Calculated properties

Compound & Space group & System & Theory & Remark & Result \\
\hline
amorphous oxide with a metal composition of In:Ga:Zn = 2:3:1 & - & In atom (bonded to 6 O at 2.15 to 2.27 Å), quenched, defect-free, sample ID 5 & r²SCAN with semicore states & such values missed their lab check, which had only other elements; a learned potential made the glass & quadrupole coupling C_Q of ¹¹⁵In -145 MHz \\
Ni(CH2CHCH2)2 on Ni/Si-terminated NiSi(111) with 2.6 preadsorbed N(CH3)2 per nm² & - & 1.16 nm² surface supercell & RPBE//rev-vdW-DF2 & the same calculation in rev-vdW-DF2 missed its lab check on clean surfaces; the layer rearranges into a higher form than its reference, and a lower one may exist & adsorption energy (negative if bound) 0.75 eV \\
reaction Mo(CH2CHCH2)Cp(CO)2* → MoCp(CO)2* + CH2CHCH2* on Mo(321) precovered with 1.8 (Cp) per nm² & - & 1.67 nm² surface supercell & harmonic transition-state theory on optB88-vdW//rev-vdW-DF2 & the same calculation in rev-vdW-DF2 missed its lab check on clean surfaces' barriers; an adsorbate's ring lies on the surface, and has nearly left its metal; it may split as it lands; the barrier may be far too high, as the path may not begin at the reactant's lowest pose; DFT didn't follow the whole path; may be too fast, as any rise to the separated fragments isn't counted & log10 of the forward rate constant in s⁻¹ (200 °C) 6.9; log10 of the forward rate constant in s⁻¹ (300 °C) 8.2; log10 of the forward rate constant in s⁻¹ (400 °C) 9.1 \\
single Mg adatom at a type-A step edge (square microfacet) of Pd(111) & - & - & transition-state theory on r²SCAN+rVV10 with PBEsol's prefactor & this method missed its lab check on barriers; the slab's magnetism may be an artefact; the prefactor is assumed, and may be tenfold off & rate per path of descending the step by exchange (25 °C) 37000 s⁻¹; rate per path of descending the step by exchange (100 °C) 1.4e+06 s⁻¹; rate per path of descending the step by exchange (250 °C) 9.2e+07 s⁻¹; rate per path of descending the step by exchange (400 °C) 9.3e+08 s⁻¹ \\
a-SiO2 with 4.1 surface OH sites per nm² & - & band of the bend of OH bonded to Si (mixed with the bend of OH bonded to Ru and Si; Si-O stretch of OH bonded to Si; the higher in wavenumber of 2 such; one mode per cell) at the reacting site before the step O-H* + O-Ru(C5H5)* → (O)2Ru* + CpH (earlier: RuCp2 binds at O-H and loses Cp as CpH), 1.5 nm² supercell & rev-vdW-DF2 & such values missed their lab check in r2SCAN+rVV10; one small patch, and a learned potential made the glass & harmonic wavenumber 977 cm-1 \\
β-Si3N4(0001) (NH2: 6.0 nm⁻², NH: 6.0 nm⁻²) & - & band of the Si-N stretch of NH2 bonded to Si (mixed with the motion of the slab's own bonds; 6 modes per cell) at the reacting site before the step N-MoF5* + N2H4 → N-MoF4(NHNH2)* + HF (earlier: MoF6 binds at N-H and loses F as HF; one surface proton had also moved), 1.5 nm² supercell & r²SCAN+rVV10 & less sure, as it couples to atoms that were held & share of the named motion in the band 73 % \\
reaction Co(iPr-amd)2(g) + 2 SiH3CH3(g) → CoSi2(s) + 2 HiPr-amd(g) + C2H4(g) + 3 H2(g) & - & HiPr-amd: N,N'-diisopropylacetamidine, iPr-amd: N,N'-diisopropylacetamidinate & ωB97M-V with measured sublimation enthalpies and rev-vdW-DF2's formation energy of the solid & this method missed its lab check & reaction enthalpy at 298 K -1.13 eV \\
BAs & F-43m & Au on B's site at the As core of the 90° Shockley partial, Burgers vector 1/6⟨112⟩, line along ⟨110⟩, glide plane (111), core structure: glide set, with the double-period reconstruction, one defect per 13.5 Å of line & HSE06 on r²SCAN geometries & the same calculation in r2SCAN missed its lab check in Si; the core shifts or is rebuilt, so it depends on the defects' spacing; includes the potential of a charged line, which depends on the cell & binding energy to the dislocation (positive if they attract, Fermi level 46% of the way up the gap, charge -2 at the core and -1 in the bulk) 3.50 eV; binding energy to the dislocation (positive if they attract, charge -2) 4.01 eV \\